{"formula": "TiTa", "sg": "Cmmm, no. 65", "case": "biaxial ε_∥ = -0.5%, (010) plane", "xc": "PBE", "mean atomic volume [Å^3/atom]": 18}